DFT results

Cl on the Al sublattice at the Σ3 (112)[1-10] symmetric tilt GB of Cu3Au-structured Al3Sc, one solute per 1.64 nm² of boundary area | DFT (r2SCAN) (remark: not checked against measurements) | solute segregation energy to the energetically preferred site from a substitutional site in bulk Al3Sc (negative if bound) -1.52 eV